Simulation summary

Crystal; Symmetry; Functional; Shear modulus G [GPa]; Young modulus [GPa]
BaZn2O3; Immm; r2SCAN; 56; 146